We ran HSE06 on a vacancy of In in InGaZnO4 (space group P2/m) (Ga and Zn ordered in rows, charge -2, spin 1/2, on the In site with 6 O at a mean 2.19 Å, about Cs symmetry, nucleus: Ga with 5 O at 1.87 to 2.19 Å, 3.7 Å from the atom with the most spin, mean of 2 alike) (remark: the isotropic part lacks core polarization) and found that its smallest-magnitude principal value of the ⁶⁹Ga hyperfine tensor is -2.09 MHz, its intermediate-magnitude principal value of the ⁶⁹Ga hyperfine tensor is -3.16 MHz and its ⁶⁹Ga A-tensor eigenvalue of largest magnitude is -3.26 MHz.

When an iron atom occupying a gallium lattice site in wurtzite gallium nitride (space group P6_3mc) (charge 0, spin 5/2, about C3v symmetry, nucleus: Ga with 4 N at 1.95 to 1.96 Å, 5.19 Å from the atom with the most spin) is calculated with HSE06 (remark: the isotropic part lacks core polarization), the smallest-magnitude principal value of the ⁶⁹Ga hyperfine tensor is -0.43 MHz, the intermediate-magnitude principal value of the ⁶⁹Ga hyperfine tensor is -0.83 MHz and the ⁶⁹Ga A-tensor eigenvalue of largest magnitude is -0.83 MHz.

When the nitrogen-vacancy pair (N_{O}–Vac_{O}) in beta-gallium(III) oxide (charge +2, spin 1/2, on the O site with 4 Ga at a mean 2.01 Å and the O site with 3 Ga at a mean 1.87 Å, about C1 symmetry, nucleus: Ga with 4 O at 1.83 to 1.87 Å, 3.33 Å from the atom with the most spin) is calculated with HSE06 (remark: the isotropic part lacks core polarization), the smallest-magnitude principal value of the ⁶⁹Ga hyperfine tensor is -6.48 MHz, the intermediate-magnitude principal value of the ⁶⁹Ga hyperfine tensor is -7.70 MHz and the ⁶⁹Ga A-tensor eigenvalue of largest magnitude is -7.82 MHz.